*CHCHCHCHCC + *O → *CCHCHCHCC + *OH on Rh(100) by RPBE//rev-vdW-DF2 → activation barrier from reactants adsorbed at infinite separation 0.89 eV